1. Nb$_2$O$_5$ (No. 51): HSE06 theoretical smallest direct gap 3.386 eV [measured: Nb2O5 (orthorhombic, Pbam): band gap 3.5 eV]
2. SnHf$_4$S$_9$Se (No. 156), at 2 GPa: PBEsol0 theoretical smallest direct gap 2.863 eV
3. C$_5$H$_3$I$_2$N (No. 42): r²SCAN+D4 theoretical smallest direct gap 3.722 eV
4. wurtzite ZnS (No. 186), initially wurtzite: GW (G0W0@HSE06) theoretical smallest direct gap 3.886 eV [measured: band gap 3.91 eV (2H, 2 K, gap at Gamma)]
5. PtSrO$_3$ (No. 63): HSE06 theoretical smallest direct gap 2.851 eV
6. MgPbSe$_2$ (No. 38): HSE06 theoretical smallest direct gap 1.475 eV
7. C$_6$H$_8$N$_2$O$_2$ (No. 14), at 1 GPa: rVV10 theoretical smallest direct gap 2.129 eV
8. AuS$_2$Cl (No. 20): DD-r²SCANH theoretical smallest direct gap 2.055 eV
9. K6ZnCdH10 (I-42m), -2% biaxial strain in the (001) plane: HSE06@PBE theoretical smallest direct gap 4.726 eV
10. InGa5Te3Se3 (Cm), +1% biaxial strain in the (001) plane, other dimensions held: LDA theoretical smallest direct gap 0.812 eV
11. C$_8$H$_7$SbTe$_2$ (No. 4), -0.5% biaxial strain parallel to (001): HSE06+D3(BJ) theoretical smallest direct gap 1.140 eV
12. B$_2$Al$_5$P$_7$ (No. 160), at 8 GPa: LDA theoretical smallest direct gap 1.399 eV
13. AuAsS (No. 29), +1.5% biaxial strain parallel to (001): rev-vdW-DF2 theoretical smallest direct gap 0.633 eV
14. C$_{18}$H$_{12}$N$_4$ (No. 2): DD-r²SCANH theoretical smallest direct gap 3.014 eV
15. rock-salt TlCl (Fm-3m), -2% biaxial strain in the (110) plane: DD-r²SCANH theoretical smallest direct gap 3.472 eV [measured: unstrained TlCl (CsCl structure, Pm-3m): smallest direct gap 3.41 eV (4.2 K, X6+ to X6-)]
16. SnH$_2$Br$_2$ (No. 15): GW (G0W0@HSE06) theoretical smallest direct gap 6.148 eV
17. ordered LiAlSe1.5Te0.5 (#6), using the In2Al2Se3Te cell parameters: HSE06+D3(BJ) theoretical smallest direct gap 1.861 eV
18. Pb5S2SeTe2 (I4mm), at 1 GPa: HSE06 theoretical smallest direct gap 0.832 eV
19. C$_6$Cl$_2$N$_2$S$_4$ (No. 14), -1.2% biaxial strain parallel to (001): HSE06+D3 theoretical smallest direct gap 1.569 eV, harmonic mean of the directional hole effective masses 4.137 mₑ
20. C$_2$N$_4$O$_4$Se$_3$ (No. 15): HSE06+D3(BJ) theoretical smallest direct gap 1.883 eV, harmonic mean of the directional hole effective masses 3.488 mₑ
21. ordered Ga$_{0.375}$Al$_{0.625}$P$_{0.875}$As$_{0.125}$ (No. 160): M06-SX theoretical smallest direct gap 2.794 eV
22. CoAuS$_2$ (No. 166): sX-LDA theoretical smallest direct gap 3.021 eV
23. ZrMgTe$_2$ (No. 194), at 0.5 GPa: TM theoretical smallest direct gap 0.604 eV
24. Cu$_2$SiSe$_3$ (No. 9), ε$_{biax}$ = -2.4% in the (010) plane, all other strains zero: r2SCAN theoretical smallest direct gap 0.948 eV